DFT results

1. vanadium nitride in P-6m2, vacancy-assisted Ta migration, substituting for V, as a complex with a vacant V site: PBEsol on r2SCAN geometries (remark: not checked against measurements) vacancy–solute binding energy, positive for attraction 0.63 eV
2. substitutional Si_(1−x)O_x (Fd-3m, x = 3.12%, [O] = 1.5×10²¹ cm⁻³), ordered neutral dopants, lattice constants fixed at pristine r2SCAN values, dopant site symmetry mm2, SOC neglected: TASK on r2SCAN geometries (remark: not checked against measurements; the host is distorted throughout the cell; one dopant per cell can't show mixed charge states) host-band free-carrier density normalised to the dopant density 0.00